Crystal  Symmetry  Theory  Remark  Excess enthalpy over a mechanical mixture of F-43m AlSb and F-43m AlAs [meV/atom]
cubic Al4SbAs3  P-43m, #215  LDA  doubtful: it includes the strain energy of another functional's geometry  27.55